{"formula": "WMoNi2P4", "sg": "Pmmn", "xc": "r²SCAN", "centre of the filled Mo d states [eV]": -3.62}
{"formula": "MoCrNi2P4", "sg": "P-6m2, #187", "xc": "r²SCAN", "centre of the filled Mo d states [eV]": -3.50}